Computed values

- Li2Te2O5 in P21/c: HSE06 calculated band gap 4.60 eV
- Zn11SnTe8Se4 in P1: DD-r²SCANH with spin-orbit coupling calculated band gap 1.66 eV